First-principles data

| Compound | Space group | experiment | Method | Result |
|---|---|---|---|---|
| Pd7Pt | Fm-3m | - | r2SCAN | saturation magnetisation μ_0M_s 0.29 T; P(E<sub>F</sub>) -47 % |
| BaMgVF<sub>7</sub> | #14 | - | r2SCAN+U | saturation magnetisation μ_0M_s 0.18 T |
| EuHAt | #129 | - | r2SCAN+rVV10 | saturation magnetisation μ_0M_s 1.03 T |
| Rb<sub>3</sub>Co<sub>2</sub>Br<sub>8</sub> | #166 | - | r2SCAN+U+rVV10 | saturation magnetisation μ_0M_s 0.13 T; P(E<sub>F</sub>) 94 % |
| FePd<sub>3</sub> | #44 | FePd3 (Cu3Au type, Pm-3m): saturation moment per atom 1.09 μB (0 K, ordered state) | r2SCAN | saturation magnetisation μ_0M_s 0.86 T; P(E<sub>F</sub>) -50 % |
| TaNb<sub>2</sub>Se<sub>2</sub>S<sub>4</sub> | #156 | - | r2SCAN+rVV10 | saturation magnetisation μ_0M_s 0.14 T; P(E<sub>F</sub>) -53 % |
| Rb<sub>2</sub>Cd<sub>3</sub>ZnF<sub>12</sub> | #166 | - | r2SCAN | saturation magnetisation μ_0M_s 0.072 T; P(E<sub>F</sub>) -95 % |
| TaWSe<sub>4</sub> | #187 | - | r2SCAN+rVV10 | saturation magnetisation μ_0M_s 0.063 T; P(E<sub>F</sub>) -31 % |